{"compound": "tetragonal Ba2Pt3InSn4", "space_group": "P-4m2, No. 115", "method": "r2SCAN", "volume [Å³ per atom]": 25.3}
{"compound": "Ca3AuGa3Sn2", "space_group": "P-62m", "method": "r2SCAN", "volume [Å³ per atom]": 23.2}
{"compound": "cubic Cs2PaAt6", "space_group": "Fm-3m, No. 225", "method": "r2SCAN+rVV10", "volume [Å³ per atom]": 49.9}
{"compound": "rhombohedral Ba4PuS6", "space_group": "R-3c, No. 167", "method": "r2SCAN+rVV10", "volume [Å³ per atom]": 29.4}
{"compound": "orthorhombic TlCm3O6", "space_group": "Cmc21, No. 36", "method": "r2SCAN", "volume [Å³ per atom]": 15.4}
{"compound": "monoclinic Tl2CaThTe4", "space_group": "P2/m, No. 10", "method": "r2SCAN+rVV10", "volume [Å³ per atom]": 35.8}
{"compound": "tetragonal SrCaLa14", "space_group": "P4/mmm, No. 123", "method": "r2SCAN", "volume [Å³ per atom]": 40.0}
{"compound": "monoclinic Ca3Mg7Ga4", "space_group": "C2/m, No. 12", "method": "r2SCAN", "volume [Å³ per atom]": 23.3}
{"compound": "cubic Sr4NiRu3O12", "space_group": "Im-3m, No. 229", "method": "r2SCAN+U", "volume [Å³ per atom]": 12.1}
{"compound": "TiCuSi2", "space_group": "P4/nmm", "method": "r2SCAN", "volume [Å³ per atom]": 13.6}
{"compound": "MgTeO4", "space_group": "Cmmm", "method": "r2SCAN", "volume [Å³ per atom]": 11.1}
{"compound": "orthorhombic CuZn2Al", "space_group": "Pmmn, No. 59", "method": "r2SCAN", "volume [Å³ per atom]": 13.6}